Simulation summary

With r²SCAN, we obtain for Zr2TiHfO8 in P-1 (remark: doubtful: it includes the strain energy of another functional's geometry) a ΔE_mix vs. P21/c HfZrO4 and P21/c TiZrO4 of 7.898 meV per atom.